Calculated properties

When Au$_{4}$Br$_{3}$FSe$_{4}$ (space group P1) is calculated with r²SCAN, the frequency of the lowest Γ-point optical mode (negative values denote imaginary frequencies) is 18.89 1/cm.
When Li3Sb (space group Fm-3m) is calculated with optPBE-vdW, the frequency of the lowest Γ-point optical mode (negative values denote imaginary frequencies) is 163.2 1/cm.